Computed values

Q: What does r2SCAN+rVV10 give for P6/mmm NbB2(10-11) on R-3m PtCoO2(01-12)?
A: The work of separation is 2.23 J/m², the shortest distance across is 1.49 Å and the contact potential is -0.67 eV.

Task: estimate the r2SCAN+rVV10 result for P63/mmc Ti2AlC(0001) on P-1 In4Sn3O12(001) (remark: this method failed a lab check: work of separation).
Answer: work of separation 4.91 J/m²